PBEsol+U+V run on Lu3Cu6ScIn2O12 in C2/m, element: Cu finished: d character of the VBM (PBEsol+U+V) = 73 %